interstitial O in the W(110) subsurface, least tightly bound of 6 adsorbed O per cell (10.5 per nm²), incorporated at its most favorable site up to 2.15 Å into the slab, with the others kept on the surface; rev-vdW-DF2; O height above the topmost atoms of the clean surface: -0.38 angstrom; distance between O and the closest W atom: 1.98 angstrom; interatomic distance between O and the closest other O: 2.33 angstrom; nearest-neighbor O–O distance between this atom and the rest of the layer: 2.33 angstrom; Bader net atomic charge Q(O): -1.20 e